First-principles data

SCAN+rVV10 run on orthorhombic Ti2Cr2CN3 [Cmm2, No. 35], under uniaxial strain of +1.5% in the [001] direction finished: total magnetic moment per atom = 0.00 μB per atom
PET-OMat-S (machine-learned potential) run on orthorhombic TaMoB [Cmcm, No. 63] finished: bulk modulus B = 264 GPa
PET-MAD-S 1.6 (machine-learned potential) run on Hg3MgS2Se2 [Cmm2] (remark: without LO-TO splitting) finished: top zone-centre optical mode = 326 1/cm
HSE run on CaCdAs [C2/m] finished: computed direct band gap = 1.740 eV, Voigt–Reuss–Hill shear modulus = 26.08 GPa, Young's modulus E in the Hill approximation = 66.17 GPa, Voigt-Reuss-Hill Poisson ratio ν_VRH = 0.269, vL (polycrystal) = 4.125 km s⁻¹, S-wave velocity of the polycrystalline material = 2.321 km s⁻¹